First-principles data

α-quartz SiO₂(10-10) with 7.6 × 10¹⁴ vicinal silanols cm⁻², etch step (*O)SiF3 + HF(g) + H2O(g) → *OH + H2O(g) + SiF4(g) (HF breaking the last Si-O back bond, with H2O as the proton's relay; once the site has reacted with 2 HF), 1.31 nm² cell; RPBE//r2SCAN+rVV10 (remark: r2SCAN+rVV10 missed its lab check on barriers; a higher saddle may lie on the way; a lower path may exist; the saddle covers only a later part of the step; the saddle covers only part of the step); reverse barrier from the adsorbed products 1.49 eV
the reaction Sc(MeCp)3* → Sc(cyclo[C(CH2)CHCHCHCH])(MeCp)2* + H* on Al/Sc-terminated Al3Sc(111) precovered with 2.5 CH3CH(CH2)CH3 per nm², 2.03 nm² cell; RPBE//rev-vdW-DF2 (remark: the surface itself rearranges; the layer rearranges into a higher form than its reference, and a lower one may exist; any barrier to entering the layer is left out); ETS − E(gas-phase reactant) 2.51 eV
NH₃* + F* -> NH₂* + HF* on Hf/N-terminated HfN (100); RPBE//rev-vdW-DF2 (remark: freeing the products takes more than this barrier; the path's real top is probably higher; only an estimate, as no saddle converged; a reactant or product has no intact minimum); reaction barrier referenced to the separately adsorbed reactants 1.73 eV
one V atom on free-standing monolayer 1H-MoTe2 with one Mo vacancy; rev-vdW-DF2 on r2SCAN+rVV10 geometries (remark: not checked against measurements; leaving the opening costs more); penetration barrier through the sheet from the most stable site 6.53 eV